Calculations on Lu3LaSe4F4 (space group Imm2, orthorhombic) with DFT (PBEsol) yield a bulk modulus K of 98 GPa.
With DFT (r2SCAN), we obtain for SrSnO3 (space group Cmcm) (+1.6% uniaxial strain along [100], other dimensions held) an ε_s of 12.3. In experiments on unstrained SrSnO3 (Pnma), the static permittivity is 12 (ceramic).
With rev-vdW-DF2, we obtain for the hafnium zirconium titanium telluride HfZrTiTe6 (space group P3m1, trigonal) a volume of 29.7 A^3/atom.
Calculations on intermetallic ScPt2Ga (space group P6_3/mmc, hexagonal) with DFT (PBEsol) yield a lowest Γ-point phonon frequency excluding acoustic modes (imaginary reported as negative) of 58.90 cm^-1.
Calculations on the indium aluminum antimonide InAlSb2 (space group P3m1, trigonal) with hybrid DFT (HSE06) yield a calculated bandgap energy of 0.95 eV.
Calculations on In4N2PAs (space group Cm, monoclinic) with hybrid DFT (HSE06) yield a heat of formation of 0.11 eV atom⁻¹.
With DFT (PBEsol), we obtain for Ge3SiO8 (space group Cmmm, orthorhombic) a bulk modulus K of 245 GPa.
With rMS-RPBEl, we obtain for the sodium zirconium bismuth telluride NaZr2BiTe2 (space group R-3m, rhombohedral) a volume of 28.4 A^3/atom.
Calculations on YScIn2N4 (space group I-4m2) (+4.5% biaxial strain in the (001) plane, other dimensions held) with DFT (r2SCAN) yield an energy difference ΔE with respect to the unstrained lattice of 53.38 meV atom⁻¹ and a ⟨σ_∥⟩ (tension positive) of 13.25 GPa.
Calculations on LiCaBr3 (space group R3c) with rev-vdW-DF2 yield a volume of 27.8 A^3/atom.
Calculations on the potassium calcium bismuth arsenide K4Ca4BiAs3 (space group I4mm, tetragonal) with DFT (r2SCAN) yield a highest Gamma-point phonon wavenumber of the calculated cell of 250.7 cm^-1 and an excess enthalpy over a mechanical mixture of P4/nmm KCaAs and P4/nmm KCaBi of 8.549 meV atom⁻¹.
Calculations on indium vanadate-V ((100) plane strained biaxially by +1.5%) with hybrid DFT (HSE06) yield a calculated bandgap energy of 2.94 eV.
With DFT (r2SCAN), we obtain for hexagonal zinc metatitanate ((0001) plane strained biaxially by -1.2%) a lattice constant a of 5.010 Å, a c lattice constant of 14.02 Å, a mass per unit volume of 5.272 g cm⁻³, an average nearest-neighbor distance of 1.891 Å, a minimum first-shell distance around Zn of 2.009 Å and a distance from zinc to the furthest atom in its first coordination sphere of 2.210 Å. In experiments on unstrained ZnTiO3 (R-3), the density is 5.16 g/cm³. In experiments on unstrained ZnTiO3 (ilmenite, R-3), a = 5.08, c = 13.933 Å.
With DFT (PBEsol), we obtain for the calcium magnesium titanium oxide CaMgTi2O6 (space group R3, rhombohedral) a volume of 11.0 A^3/atom.
With PET-OMat-S (machine-learned potential), we obtain for Al3P2As (space group P3m1, trigonal) ((0001) plane strained biaxially by +1.5%) an energy difference ΔE with respect to the unstrained lattice of 5.098 meV atom⁻¹ and a ⟨σ_∥⟩ (tension positive) of 2.450 GPa.
With DFT (PBEsol), we obtain for Ir2LaB2N (space group I4/mmm, tetragonal) (-0.8% axial strain in the [001] direction) a lowest Γ-point phonon frequency excluding acoustic modes (imaginary reported as negative) of 105.5 cm^-1.
With DFT (LDA), we obtain for SnCSi (space group Imm2, orthorhombic) ((001) plane strained biaxially by -1.2%) a density of states within about 0.2 eV of the Fermi energy of 0.163 states/eV per atom, an energy difference ΔE with respect to the unstrained lattice of 3.007 meV atom⁻¹ and a ⟨σ_∥⟩ (tension positive) of -2.352 GPa.
Calculations on CdMgSSe (space group Pmm2, orthorhombic) (P = 1 GPa) with DFT (r2SCAN) yield a lowest Γ-point phonon frequency excluding acoustic modes (imaginary reported as negative) of 64.81 cm^-1, a κ_l,avg (300 K) of 9.316 W m⁻¹ K⁻¹ and an average κ_L at 300 K (isotopically pure) of 9.669 W m⁻¹ K⁻¹.
Calculations on the lutetium potassium oxide LuKO2 (space group R-3m, rhombohedral) with MACE-MPA-0 (machine-learned potential) yield a heat of formation of -2.72 eV atom⁻¹.
Calculations on ZrS2 (zirconium(IV) sulfide) (space group R-3m, rhombohedral) with mTASK yield a calculated E_g^dir of 2.358 eV.
Calculations on Cd4SSe2Te (space group I-4, tetragonal) with Stillinger-Weber (force field) yield a bulk modulus K of 52 GPa.
With DFT (PBEsol), we obtain for CoTe5 (space group P2/m) (at 2 GPa) a density of states within about 0.2 eV of the Fermi energy of 0.589 states/eV per atom.
Calculations on Al4AsSb3 (space group P3m1, trigonal) with BEEF-vdW yield a S-wave velocity of the polycrystalline material of 2.750 km/s and a Θ_D (elastic) of 296.8 K.
Calculations on MoTiGe2Si2 (space group Amm2, orthorhombic) with HSE03 yield a calculated bandgap energy of 0.00 eV.
Calculations on the lithium thorium tin selenide Li2ThSnSe4 (space group P2/m, monoclinic) ((001) plane strained biaxially by -1%) with DFT (PBEsol) yield a calculated E_g^dir of 0.814 eV.
Calculations on the lanthanum indium mercury silicide LaIn2HgSi (space group I4mm, tetragonal) with DFT (LDA) yield a density of states within about 0.2 eV of the Fermi energy of 0.481 states/eV per atom.
With DFT (PBEsol), we obtain for SrGeF6 (strontium hexafluorogermanate) (space group Fm-3m, cubic) ((111) plane strained biaxially by -1.2%) (remark: without LO-TO splitting) a maximum zone-center phonon frequency (no LO-TO splitting) of 639 cm^-1.
Calculations on Si3CSn2 (space group Imm2, orthorhombic) with PET-OMAD-S (machine-learned potential) yield a heat of formation of 0.45 eV atom⁻¹.
Calculations on chalcopyrite silver gallium telluride (-1.5% axial strain in the [110] direction) with DFT (PBEsol) yield a lowest Γ-point phonon frequency excluding acoustic modes (imaginary reported as negative) of 30.87 cm^-1.
With PBEsol on HSE06 bands+SOC, we obtain for chalcopyrite beryllium silicon nitride ((100) plane strained biaxially by +1.5%) a 300 K electron mobility, perpendicular to the plane of strain of 635.8 cm²/(V s), a directionally averaged hole mobility at 300 K of 90.29 cm²/(V s), an average μ_h in the strain plane at 300 K of 83.24 cm²/(V s) and a hole mobility perpendicular to the strained plane at 300 K of 104.4 cm²/(V s).
Calculations on GaIn4P2Sb3 (space group R3m, rhombohedral) ((0001) plane strained biaxially by +2.4%) with vdW-DF-cx yield a volume of 31.5 A^3/atom.
With DFT (r2SCAN), we obtain for A15 IrCr3 a density of states within about 0.2 eV of the Fermi energy of 1.311 states/eV per atom.